Calculated properties

[r2SCAN meta-GGA] ordered Hf1.5Ti0.5Ru (Amm2): average nearest-neighbor distance around Ti (CN = 14) = 3.043 angstrom